{"formula": "clean Si(001)-(2×1) surface", "case": "reaction SiH2Cl2(g) → SiHCl2* + H* (dissociative adsorption; SiHCl2 goes to the Ge atom and H to the Si atom) at neighbouring atoms of two dimers in one row (bare Si and bare Ge), 2.36 nm² surface cell", "xc": "transition-state theory on rev-vdW-DF2//r2SCAN+rVV10", "remark": "r2SCAN+rVV10 missed its lab check on barriers; the path was followed in a higher electronic state", "log₁₀ of the first-order rate constant for reaction from the adsorbed state, in s⁻¹, at 800 °C": 10.0, "log₁₀ of the first-order rate constant for reaction from the adsorbed state, in s⁻¹, at 1000 °C": 10.3}
{"formula": "clean Si(001)-(2×1) under −1.5% biaxial strain", "case": "reaction N (adatom) + Si (top layer) → N (top layer) + Si (adatom) (an adatom's exchange into the top layer), 2.29 nm² surface cell", "xc": "transition-state theory on r2SCAN+rVV10", "remark": "not checked against measurements", "log10 of the rate coefficient for crossing the barrier, in s⁻¹, at 400 °C": 5.6, "log10 of the rate coefficient for crossing the barrier, in s⁻¹, at 600 °C": 7.3, "log10 of the rate coefficient for crossing the barrier, in s⁻¹, at 800 °C": 8.4, "log10 of the rate coefficient for crossing the barrier, in s⁻¹, at 1000 °C": 9.1}
{"formula": "H-terminated Si(001)-(2×1) except at the reaction site", "case": "reaction Ge2H6(g) → Ge2H5* + H* (dissociative adsorption) at neighbouring atoms of two dimers in one row (bare Si and bare Si), 2.36 nm² surface cell", "xc": "transition-state theory on HSE06-D3(BJ)//r2SCAN+rVV10", "remark": "r2SCAN+rVV10 missed its lab check on barriers; the saddle may be that of another motion", "log₁₀ of the first-order rate constant for reaction from the adsorbed state, in s⁻¹, at 1000 °C": 11.3}
{"formula": "amorphous SiO2 surface with an OH density of 4.1 nm⁻²", "case": "reaction O-H* + O-Hf(NEt2)3* → (O)2Hf(NEt2)2* + HNEt2 (later ligand exchange; following O-H* + Hf(NEt2)4 → O-Hf(NEt2)3* + HNEt2; the grafted Hf is bonded to one O of the surface), 1.45 nm² surface cell", "xc": "transition-state theory on HSE06-D3(BJ)//r2SCAN+rVV10", "remark": "r2SCAN+rVV10 missed its lab check on barriers; may be largely strain; one patch of a glass that a learned potential made", "log10 of the rate coefficient for crossing the barrier, in s⁻¹, at 100 °C": 10.5, "log10 of the rate coefficient for crossing the barrier, in s⁻¹, at 200 °C": 10.9, "log10 of the rate coefficient for crossing the barrier, in s⁻¹, at 300 °C": 11.2, "log10 of the rate coefficient for crossing the barrier, in s⁻¹, at 400 °C": 11.4}
{"formula": "Ge(100)-2×1 with the dangling bond of every dimer atom saturated by one H", "case": "etch step (*Ge)2(*GeH)GeH + HF(g) + H2O(g) → (*Ge)(*GeH)GeHF + *GeH + H2O(g) (HF breaking the Ge-Ge back bond, with H2O as the proton's relay), 1.28 nm² surface cell", "xc": "transition-state theory on HSE06-D3(BJ)//r2SCAN+rVV10", "remark": "r2SCAN+rVV10 missed its lab check on barriers", "base-10 logarithm of the first-order rate constant in s⁻¹ for reaction of the adsorbed reactant at 25 °C": -19.1, "base-10 logarithm of the first-order rate constant in s⁻¹ for reaction of the adsorbed reactant at 250 °C": -5.8, "base-10 logarithm of the first-order rate constant in s⁻¹ for reaction of the adsorbed reactant at 600 °C": 1.2}
{"formula": "4H-SiC (000-1) surface with the remaining sites H-covered", "case": "reaction SiHCl(g) → SiHCl* (addition to dangling bonds; the Si atom bridges the two sites) at two neighbouring top atoms (bare C and bare C), 0.98 nm² surface cell", "xc": "transition-state theory on RPBE//r2SCAN+rVV10", "remark": "r2SCAN+rVV10 missed its lab check on barriers; a spin crossing wasn't calculated; the saddle may be that of another motion", "log₁₀ of the first-order rate constant for reaction from the adsorbed state, in s⁻¹, at 1100 °C": 12.0, "log₁₀ of the first-order rate constant for reaction from the adsorbed state, in s⁻¹, at 1350 °C": 12.0, "log₁₀ of the first-order rate constant for reaction from the adsorbed state, in s⁻¹, at 1600 °C": 12.0}
{"formula": "hydroxylated α-Al2O3(0001), with 15.3 bridging OH per nm²", "case": "reaction O-H* + TiCl4 → O-TiCl3* + HCl (first ligand exchange), 1.37 nm² cell", "xc": "transition-state theory on r2SCAN+rVV10", "remark": "this method missed its lab check on barriers; the products lie above the transition state", "log10 of the rate constant in s⁻¹ from an intermediate at 100 °C": 5.8, "log10 of the rate constant in s⁻¹ from an intermediate at 200 °C": 7.4, "log10 of the rate constant in s⁻¹ from an intermediate at 300 °C": 8.4, "log10 of the rate constant in s⁻¹ from an intermediate at 400 °C": 9.2}
{"formula": "hydroxylated wurtzite ZnO(0001), with 5.6 bridging OH per nm²", "case": "reaction O-H* + WF6 → O-WF5* + HF (first ligand exchange), 1.08 nm² cell", "xc": "transition-state theory on r2SCAN+rVV10", "remark": "this method missed its lab check on barriers; a higher saddle may lie on the way; a more strongly bound state lies off this path; other bonds change too; the polar slab has an unscreened field", "log₁₀ of the first-order rate constant for reaction from the adsorbed state, in s⁻¹, at 100 °C": -8.4, "log₁₀ of the first-order rate constant for reaction from the adsorbed state, in s⁻¹, at 200 °C": -4.2, "log₁₀ of the first-order rate constant for reaction from the adsorbed state, in s⁻¹, at 300 °C": -1.4, "log₁₀ of the first-order rate constant for reaction from the adsorbed state, in s⁻¹, at 400 °C": 0.6}
{"formula": "clean Ge(001)-(2×1) surface", "case": "reaction C (second layer) + Ge (top layer) → C (top layer) + Ge (second layer) (direct exchange between the top two layers; the two bonded atoms swap places directly, with no adatom or vacancy to help), 2.56 nm² surface cell", "xc": "transition-state theory on rev-vdW-DF2//r2SCAN+rVV10", "remark": "not checked against measurements", "log10 of the rate coefficient for crossing the barrier, in s⁻¹, at 300 °C": -2.1, "log10 of the rate coefficient for crossing the barrier, in s⁻¹, at 400 °C": 0.2, "log10 of the rate coefficient for crossing the barrier, in s⁻¹, at 500 °C": 1.9}
{"formula": "H-covered Si0.75Ge0.25(001)-2×1", "case": "reaction H* + H* → H2(g) (recombinative desorption) at neighbouring atoms of two dimers in one row (Si-H and Si-H), 2.41 nm² surface cell", "xc": "transition-state theory on rev-vdW-DF2//r2SCAN+rVV10", "remark": "r2SCAN+rVV10 missed its lab check on barriers; one random arrangement of the alloy", "log10 of the rate coefficient for crossing the barrier, in s⁻¹, at 400 °C": -1.2, "log10 of the rate coefficient for crossing the barrier, in s⁻¹, at 600 °C": 2.3, "log10 of the rate coefficient for crossing the barrier, in s⁻¹, at 800 °C": 4.6, "log10 of the rate coefficient for crossing the barrier, in s⁻¹, at 1000 °C": 6.1}
{"formula": "uncovered Cu(111) surface", "case": "reaction HfCl4 → HfCl3* + Cl* (dissociative adsorption), 0.88 nm² surface cell", "xc": "transition-state theory on rev-vdW-DF2//r2SCAN+rVV10", "remark": "r2SCAN+rVV10 missed its lab check on barriers", "log₁₀ of the first-order rate constant for reaction from the adsorbed state, in s⁻¹, at 100 °C": 11.8, "log₁₀ of the first-order rate constant for reaction from the adsorbed state, in s⁻¹, at 200 °C": 12.1}
{"formula": "β-Si3N4(0001) terminated with 6.0 NH2 and 6.0 NH groups per nm²", "case": "reaction N-GaMe2* + NH3 → N-GaMe(NH2)* + CH4 (co-reactant's ligand exchange; following N-H* + GaMe3 → N-GaMe2* + CH4; the grafted Ga is bonded to one N and one NH2 of the surface), 1.50 nm² surface cell", "xc": "transition-state theory on HSE06-D3(BJ)//r2SCAN+rVV10", "remark": "r2SCAN+rVV10 missed its lab check on barriers", "log₁₀ of the first-order rate constant for reaction from the adsorbed state, in s⁻¹, at 300 °C": 0.4, "log₁₀ of the first-order rate constant for reaction from the adsorbed state, in s⁻¹, at 400 °C": 2.4}